Calculated properties

| Crystal | Space group | System | Functional | Remark | Result |
|---|---|---|---|---|---|
| an extra Sn atom in amorphous HfO2 | - | charge 0, mean over cells' lowest sites | HSE06 on r²SCAN geometries | not checked against measurements; a learned potential made the glass; the glass settled further in some cells | solution energy with a gas-phase Sn atom as reference -0.32 eV |
| monoclinic HfO<sub>2</sub> | #14 | nearest-neighbor Ta<sub>Hf</sub>–H<sub>i</sub> pair, net spin moment: 1 μB for charge +1, 0 μB for charge 0, metastable defect configuration for charge +1 | DFT-r2SCAN | one charge is never the lowest (negative U); from an extrapolated curve; such values missed their lab check | ΔE<sub>rel</sub> at q = 0, initial geometry q = +1 3.15 eV |
| atomic H adsorbed on Co/Si-terminated CoSi(100) precovered with 3.2 Me-amd per nm² | - | 1.56 nm² cell, Me-amd: N,N'-dimethylacetamidinate | rev-vdW-DF2 | the layer rearranges into a lower form than its reference | smallest bond length between H of the adsorbate and Co of the surface 1.51 Å |
| H interstitial defect near the Al<sub>2</sub>O<sub>3</sub>–In<sub>0.5</sub>Ga<sub>0.5</sub>As(110) interface | - | 8.0 Å into the In0.5Ga0.5As from interface 2, the lower (110) face of In0.5Ga0.5As against Al2O3, bonded to 1 As at charge +1, bonded to 1 Ga at charge -1, Fermi level at the VBM of In0.5Ga0.5As, against H2 molecules | DFT-HSE06 | one site in one model; not checked against measurements | formation energy (q = +1) 0.68 eV; formation energy (q = 0) 1.75 eV; formation energy (q = -1) 2.09 eV |
| tetragonal (P42/nmc) ZrO2 with La on 6.25% of the cation sites and compensating vacancies on 1.56% of the O sites | - | clamped to the polar phase's (111) plane at -2% biaxial strain, in its own lowest orientation, one quasi-random Zr30La2O63 cell | DFT (LDA) | the same calculation in r2SCAN+rVV10 missed its lab check | energy difference from the polar Pca2_1 film, E − E<sub>film</sub>(Pca2_1) -41.7 meV per formula unit |
| Si–O bond cleavage in Si(OH)<sub>3</sub>-OSi(OH)<sub>3</sub> (a cluster model of SiO<sub>2</sub>) by H<sub>3</sub>PO<sub>4</sub> in aqueous solution | - | 2 additional explicit water molecules, 1 M etchant, associative mechanism | ωB97M-V/SMD//B3LYP-D4 | this method missed its lab check | Gibbs energy ΔG of the post-reactive complex relative to the reactants at infinite separation (25 °C) 15.5 kJ/mol |
| t-HfO<sub>2</sub> (P42/nmc) co-doped on the anion sublattice with 1.56% N and 1.56% H | - | Hf<sub>32</sub>O<sub>62</sub>NH supercell, zero stress | r²SCAN+rVV10 | - | CN_eff(H) 2.9; average bond length of H 2.132 Å |
| zinc-blende Al<sub>0.75</sub>Sc<sub>0.25</sub>N co-doped with 8.33% Be on the cation sublattice and 8.33% O on the anion sublattice | - | relaxed lattice parameters and positions (zero stress), one Al<sub>32</sub>Sc<sub>12</sub>Be<sub>4</sub>N<sub>44</sub>O<sub>4</sub> SQS, no configurational averaging | r²SCAN+rVV10 | not checked against measurements | energy difference from the wurtzite phase, E − E<sub>wurtzite</sub> 97.6 meV per formula unit |
| clean (100) surface of cubic TaN after uptake of 7.8 O atoms/nm² | - | removal of one surface atom as Ta(g), cell area 0.77 nm² | RPBE//r²SCAN+rVV10 | not checked against measurements; a rebuilt layer, which a real surface needn't reach; an upper bound; r2SCAN+rVV10's magnetism here may be an artefact; the starting surface has a lower form | removal energy at the easiest site found, with any ligands taken from the surface 8.52 eV |
| SiH3(NMe2) adsorbed on Ge(100)-(2×1), with one SH and one H on each dimer, and every SH on the same side of the row | - | molecular adsorption, coverage 0.78 nm⁻² | r²SCAN+rVV10 | not checked against measurements; at best metastable, as a reacted form is lower in r2SCAN+rVV10 | E<sub>ads</sub> (negative for stable adsorption) -0.43 eV |
| corundum (Al<sub>2</sub>O<sub>3</sub>) | - | nearest-neighbor La<sub>Al</sub>–La<sub>Al</sub> pair, charge -1, spin 1/2, about C1 symmetry, nucleus: Al with 6 O at 1.80 to 2.06 Å, 3.39 Å from the atom with the most spin | r²SCAN on HSE06 geometries | - | ²⁷Al nuclear quadrupole coupling constant (NQCC) -11.1 MHz; N↑ − N↓ in the atom's Voronoi cell 0.006 electrons |
| isolated slab with 6 metal-atom layers built from bulk P42/nmc Hf<sub>0.5</sub>Zr<sub>0.5</sub>O<sub>2</sub> in the (101) orientation | - | indexed on a 3.6 × 3.6 × 5.2 Å cell, Hf and Zr in alternate planes, with 2 H2O taken up on each face, doped with 2 Y for Hf and 1 O vacancy per 45 Å² cell, dopants in the second cation layer at the face with the higher vacuum level before doping | one-shot HSE06 on r²SCAN+rVV10 orbitals and geometries | not checked against measurements; sensitive to the arrangement of H; the k-mesh can miss a band edge | ionization potential, face with the higher vacuum level before doping 7.59 eV; E<sub>vac</sub> − E<sub>VBM</sub> at the face with the lower vacuum level before doping 6.86 eV; EA, face with the higher undoped vacuum level 2.27 eV; E<sub>A</sub> at the face with the lower vacuum level prior to doping 1.54 eV; calculated energy band gap (counting any surface states) 5.3 eV |
| one N atom on suspended monolayer hexagonal BN with a single B vacancy, its 3 rim atoms substituted with O | - | at the TS for diffusion through the layer | RPBE-D3(0) on r²SCAN+rVV10 geometries | the highest hop lies on one face, not in the crossing; the top is a crossing of two spin states, not a saddle; changing places with one of the sheet's atoms may be far easier | net magnetic moment 1 Bohr magnetons; max. antiparallel local moment (PAW sphere, absolute value) 0.14 Bohr magnetons; max. local moment magnitude (PAW sphere) 0.86 Bohr magnetons |
| an O vacancy near the interface of amorphous La2O3 on amorphous SiO2 | - | 5.9 Å into the amorphous SiO2 from interface 1, total charge 0, reaction: Si-Si + H2O → Si-OH + H-Si | DFT-HSE06 | one path at one site in one model; not checked against measurements | ΔE<sub>IS</sub> vs. neutral site + H<sub>2</sub>O(g) -0.28 eV; TS energy referenced to the separated reactants, neutral site and gas-phase H<sub>2</sub>O 0.92 eV; final-state energy, E<sub>FS</sub>, with the bare neutral site and H<sub>2</sub>O in the gas phase as the energy zero -1.33 eV |
| ordered Hf<sub>0.5</sub>Zr<sub>0.5</sub>O<sub>2</sub> | #7 | nearest-neighbor Si<sub>Hf</sub>–H<sub>i</sub> pair, polar orthorhombic phase, Hf and Zr in alternate (001) planes, charge 0, spin 1/2, about C1 symmetry, nucleus: O with 1 Si at 1.64 Å, 1 Hf at 2.21 Å and 1 Zr at 2.22 Å, 1.64 Å from the atom with the most spin | r²SCAN on HSE06 geometries | this charge is never the stable one; in a test radical the isotropic part was over 25% off the all-electron value | isotropic hyperfine interaction with the oxygen-17 nucleus -59.0 MHz; A<sub>dip</sub>(¹⁷O) (A∥ = A<sub>iso</sub> + 2A_dip) -12.5 MHz |
| a single Zn adatom on Ta(100) | - | - | transition-state theory on r²SCAN+rVV10 | this method missed its lab check on barriers | hop frequency per pathway in the easiest direction at 25 °C 1.6 s⁻¹; hop frequency per pathway in the easiest direction at 100 °C 510 s⁻¹; hop frequency per pathway in the easiest direction at 250 °C 380000 s⁻¹; hop frequency per pathway in the easiest direction at 400 °C 1.5e+07 s⁻¹ |
| 5-atom tin cluster on the (111) surface of iridium | - | minimum-energy configuration found, non-reacted with the surface | DFT-PBEsol | the same calculation in r2SCAN+rVV10 missed its lab check | −E<sub>form</sub> per atom of the adsorbed cluster, relative to isolated adatoms (positive = stable) 0.04 eV; energy to remove one atom from the cluster as an isolated adatom 0.04 eV; splitting energy into 3-atom + 2-atom adsorbed clusters -0.05 eV |
| SiC | #216 | niobium on the silicon sublattice at the C-core 90° Shockley partial dislocation, Burgers vector 1/6⟨112⟩, line along ⟨110⟩, glide plane (111), core structure: glide set, with the double-period reconstruction, one defect per 12.3 Å of line | HSE06 on r²SCAN geometries | not checked against measurements | lowest-formation-energy charge state in the dislocation core, E<sub>F</sub> at midgap 1 e; equilibrium charge state q in the bulk for E<sub>F</sub> = E<sub>VBM</sub> + E<sub>g</sub>/2 1 e; ε(+1/0) − E<sub>VBM</sub>,bulk at the core 1.40 eV; ε(0/-1) − E<sub>VBM</sub>,bulk at the core 1.53 eV |
| amorphous In-Zn-O with In:Zn = 1:5 | - | Zn atom (bonded to 4 O at 1.94 to 2.15 Å), pristine, quenched model 5 | HSE06 on r²SCAN geometries | such values missed their lab check; a learned potential made the glass | ⁶⁷Zn quadrupole coupling constant (C_Q) -27.0 MHz |
| CH<sub>3</sub>OH(ads) → CH<sub>2</sub>OH(ads) + H(ads) on C54-TiSi<sub>2</sub>(131) (Si/Ti termination, a < b < c) | - | - | r²SCAN+rVV10//rev-vdW-DF2 | the same calculation in rev-vdW-DF2 missed its lab check; the barrier may be too low, as DFT didn't follow the whole path | E<sub>TS</sub> − E<sub>IS</sub>, with the adsorbed reactant as initial state 1.14 eV; E<sub>a</sub>,app (from the gas-phase reactant) -0.30 eV |
| gaseous Rh(O2CH)2 | - | name: bis(formato)rhodium | binary-encounter-Bethe (BEB) theory on G0W0 levels//ωB97X-D3(BJ) | not checked against measurements | total EI cross section (10 eV) 0.0122 Å²; total EI cross section (12 eV) 0.456 Å²; total EI cross section (15 eV) 1.98 Å²; total EI cross section (20 eV) 4.95 Å²; total EI cross section (30 eV) 9.72 Å²; total EI cross section (50 eV) 14.2 Å² |
| otherwise H-covered Si(001)-2×1 | - | reaction SiH2I2(g) → SiH2I* + I* (dissociative adsorption) at neighbouring atoms of two dimers in one row (bare Si and bare Si), 2.36 nm² cell | r²SCAN+rVV10 | - | change in activation energy on including ZPE, with the adsorbed state as the initial state -0.01 eV; ZPE(TS) − ZPE(separated reactants) 0.00 eV; zero-point correction to E<sub>ads</sub> before reaction 0.00 eV; ΔE<sub>ZPE</sub> of the product state, referenced to the separated reactants 0.03 eV |
| amorphous Ga2O3 | - | Ga atom (bonded to 4 O at 1.81 to 1.90 Å), defect-free, quenched sample 8 | HSE06 on r²SCAN geometries | such values missed their lab check; a learned potential made the glass | ⁷¹Ga QCC (C_Q) 22.0 MHz |
| monoclinic ZrO2 | P21/c | Ga on Zr's site next to Sc on Zr's site, charge -1, spin 1/2, about C1 symmetry, nucleus: Zr with 7 O at 2.05 to 2.29 Å, 4.75 Å from the atom with the most spin | DFT-HSE06 | this charge is never the stable one; the isotropic part lacks core polarization | ⁹¹Zr anisotropic hyperfine coupling constant b (A∥ = a + 2b) -0.59 MHz |
| amorphous Al2O3 on amorphous InGa3Zn2O8 | - | O atom (bonded to 1 O at 1.48 Å and 2 In at 2.07 to 2.44 Å; 2.8 Å from the defect's centre; 5.8 Å into the amorphous InGa3Zn2O8 from the other interface) at interstitial O (charge 0; 6.4 Å into the amorphous InGa3Zn2O8 from the interface) in a stack | DFT-HSE06 | one small model of the interface; includes a wider rearrangement of the stack; atoms move off their sites | ground-state O partial charge from intrinsic atomic orbitals -0.46 e |
| GaN (P63mc) with Y on 2.78% of the Ga sites (1.2×10²¹ cm⁻³) | - | periodic array of neutral dopants, at the undoped r2SCAN lattice, no spin-orbit coupling | HSE06 on r²SCAN geometries | not checked against measurements | electron–dopant scattering potential (rms matrix element × cell volume) for states 0.61 Å⁻¹ apart and 1.21 eV from the band edge 31 eV Å³ |
| non-crystalline GeSe | - | one Ar atom, at one cell's bottleneck, in a ring of 11 Ge and 5 Se atoms, centred 1.83 Å from the nearest atom of the undisturbed glass, closest contact Ar to Se 3.00 Å | PBE0-D3(BJ) on r²SCAN+rVV10 geometries | not checked against measurements; a learned potential made the glass; the top is approximate, as no saddle converged | permeation energy barrier ΔE<sub>perm</sub> (top of the easiest pathway through the glass, with the free gas as zero) 1.45 eV; activation energy for diffusion, from the most stable site to the top of the easiest path through the glass 1.26 eV |
| an adatom of Nb on free-standing monolayer 2H-WSe2 | - | - | dielectric-dependent range-separated hybrid r²SCAN | the same atoms are lower as another defect; a charge is only barely stable; such values missed their lab check | ε(+1/+2) − E<sub>v</sub> 0.07 eV; E<sub>c</sub> − ε(+1/+2) 2.51 eV; ε(+2/+1) − E<sub>vac</sub> -5.70 eV |
| amorphous In<sub>2</sub>O<sub>3</sub> (a-In<sub>2</sub>O<sub>3</sub>) | - | In atom (bonded to 5 O; 3.60 Å from the defect) at an O vacancy (charge +2; the missing O was bonded to 4 In; nearest metals In at 2.2 Å, In at 2.6 Å, In at 2.7 Å, In at 2.8 Å and In at 3.6 Å) | DFT-r2SCAN | not checked against measurements; a learned potential made the glass; includes a lasting rearrangement of the glass; without the cell's charged background, about 0.2 eV higher per unit of positive charge; with the core hole its sign may differ | In 1s binding energy shift in the initial-state approximation, relative to the In mean in the pristine film 0.10 eV; initial-state In 1s core-level binding energy shift relative to the same atom in the defect-free structure -0.08 eV |
| amorphous Ga-Zn-O with Ga:Zn = 5:1 | - | O atom (bonded to 2 Ga and 2 Zn; 3.12 Å from the defect) at interstitial H (charge -1; as a hydroxyl; nearest metals Ga at 2.4 Å, Ga at 2.6 Å, Zn at 2.7 Å, Ga at 3.0 Å and Ga at 3.2 Å) | LAK on r²SCAN geometries | such values missed their lab check; a learned potential made the glass; metals trap two of the electrons; includes a lasting rearrangement of the glass | ¹⁷O quadrupolar coupling constant C_Q -3.13 MHz |
| wurtzite GaN | P63mc | Li on Ga's site next to O on N's site, charge 0, spin 1/2, about Cs symmetry, nucleus: Ga with 4 N at 1.92 to 1.96 Å, 1.94 Å from the atom with the most spin, mean of 2 alike | DFT-HSE06 | the isotropic part lacks core polarization | ⁶⁹Ga principal hyperfine coupling constant (smallest in magnitude) -92.4 MHz; gallium-69 hyperfine parameter along the principal axis of second-strongest coupling -93.6 MHz; ⁶⁹Ga principal hyperfine coupling constant (largest in magnitude) -94.0 MHz |
| interstitial O in a non-crystalline In-Ga-Zn mixed oxide (In:Ga:Zn = 1:1:2 by moles of metal) | - | site average | HSE06 + transition-state theory with r²SCAN prefactors | a learned potential made the glass; not checked against measurements; it may sooner change its charge at some sites; a lower hop is often missed | log₁₀(k/s⁻¹) for the lowest-barrier hop of the excess oxide ion, q = -2, 100 °C 1.3; log₁₀(k/s⁻¹) for the lowest-barrier hop of the excess oxide ion, q = -2, 250 °C 4.7; log₁₀(k/s⁻¹) for the lowest-barrier hop of the excess oxide ion, q = -2, 400 °C 6.6 |